Computed values

Crystal & Space group & Functional & Vzz at the Ru nucleus [×10²¹ V/m²] & Quadrupole asymmetry parameter for ruthenium & abs(CQ) for Ru [MHz] & Position of the highest-frequency peak in the ruthenium NQR spectrum [MHz] \\
\hline
Bi6Ti3RuO18 & P1 & r2SCAN & 3.29 & 0.63 & 36.6 & 10.3 \\